First-principles data

## Sc5FeCu4 (P4/mmm)
DFT (r2SCAN) results
nearest neighbours (Sc–Fe): 2.79 Å
nearest neighbours (Sc–Cu): 2.80 Å

## TiCu5Zn2 (I4/mmm)
DFT (r2SCAN) results
nearest neighbours (Cu–Zn): 2.50 Å
nearest neighbours (Cu–Cu): 2.55 Å
nearest neighbours (Ti–Cu): 2.55 Å